compound, space group, theory, remark, result
MgZrAgZn, F-43m, r2SCAN, -, mean Bader basin volume (Mg) 6.0 Å³; mean Bader basin volume (Zr) 16.4 Å³; mean Bader basin volume (Ag) 27.2 Å³; mean Bader basin volume (Zn) 23.3 Å³
GaTeSe2, P1, r2SCAN+rVV10, -, mean Bader basin volume (Ga) 14.6 Å³; mean Bader basin volume (Te) 39.1 Å³; mean Bader basin volume (Se) 32.3 Å³
LaYScZn, P4mm, r2SCAN, "metallic, and in good metals electrons carry most of the heat", bulk over shear modulus 1.34; longitudinal sound speed 4.16 km/s; transverse sound speed 2.55 km/s; mean sound speed 2.81 km/s; Debye temperature 280 K; minimum lattice thermal conductivity 0.58 W/(m K)
Pb2CoNpO8, Cmmm, r2SCAN, -, volume 13.4 Å³/atom